Calculated properties

We ran PET-OMAD-S (machine-learned potential) on Ti5NbAl2C4 (P3m1, trigonal) and found that its formation energy is -0.81 eV/atom.
We ran mBEEF on BaB2HfO6 (R-3, rhombohedral) and found that its formation energy is -3.28 eV/atom.
We ran PET-OMat-S (machine-learned potential) on BaYCuTe2Se (Cmc21) and found that its formation energy is -1.36 eV/atom.
When Sr2Ag2TiSe5 (C2/m, monoclinic) is calculated with DFT-PBEsol, the formation energy is -1.13 eV/atom.